formula	space group	system	method	remark	result
bcc indium metal(111)	-	t_film = 5.5 Å	DFT-PBEsol	doubtful	density of states at the Fermi energy 0.553 states/eV per atom
SnTaSe4	#10	two-dimensional (2D) nanosheet, 4-layer stack	PBE+D3(BJ)	-	density of states at the Fermi energy 0.459 states/eV per atom
monoclinic tricobalt tetraselenide(001)	-	t_film = 5.3 Å	DFT-PBEsol	-	density of states at the Fermi energy 0.814 states/eV per atom; spin polarization ratio near the Fermi energy -9.41 %; maximum local spin moment 0.385 μ_B
titanium disilicide (TiSi2)	#71	-	DFT-PBEsol	-	density of states at the Fermi energy 0.466 states/eV per atom; average v_F 6.076 10⁵ m/s
yttrium monochloride (YCl)	#166	two-dimensional (2D) nanosheet, 2-layer stack	PBE+D3(BJ)	-	density of states at the Fermi energy 2.061 states/eV per atom
CoRh(010)	#38	t_film = 3.7 Å	DFT-PBEsol	doubtful	density of states at the Fermi energy 1.766 states/eV per atom
InCa2N(001)	#63	t_film = 7.5 Å	DFT-r2SCAN	-	density of states at the Fermi energy 0.561 states/eV per atom
Sn3SiGeC3	#156	two-dimensional (2D) nanosheet, 1-layer slab	rev-vdW-DF2	-	density of states at the Fermi energy 0.196 states/eV per atom
fcc cobalt metal(110)	-	t_film = 5.0 Å	DFT-r2SCAN	-	density of states at the Fermi energy 1.134 states/eV per atom; spin polarization ratio near the Fermi energy -69.89 %; maximum local spin moment 2.060 μ_B
Pt2GeSi	#11	-	DFT-PBE	-	density of states at the Fermi energy 0.237 states/eV per atom
NbSSe	P63mc	sheet, 1 layer	DFT (LDA)	-	density of states at the Fermi energy 0.952 states/eV per atom
beta-Sn-type indium monoantimonide(100)	-	t_film = 9.0 Å	revPBE	doubtful	density of states at the Fermi energy 0.429 states/eV per atom
Ni2GeSi(010)	#26	t_film = 5.6 Å	DFT-PBEsol	-	density of states at the Fermi energy 0.644 states/eV per atom
B1 hafnium(IV) carbide(110)	-	t_film = 11.3 Å	DFT (LDA)	doubtful	density of states at the Fermi energy 0.323 states/eV per atom
CaHfSi2	Amm2	(010) surface, 6.0 Å film	DFT-PBEsol	-	density of states at the Fermi energy 0.828 states/eV per atom
VWS4	#59	two-dimensional (2D) nanosheet, 2-layer stack	DFT (LDA)	-	density of states at the Fermi energy 0.469 states/eV per atom